In₂AlNP₂ in P3m1, (11-20)-oriented surface, thickness t = 7.7 Å; DFT-r2SCAN; computed smallest direct gap 1.201 eV
hcp Ni, (10-10)-oriented surface, thickness t = 10.6 Å; r2SCAN+rVV10 (remark: doubtful: it includes the strain energy of another functional's geometry); surface energy 2.5 J/m2; vs experiment: Ni (Fm-3m): mean surface energy 2.28 J/m² (crystal-vapor)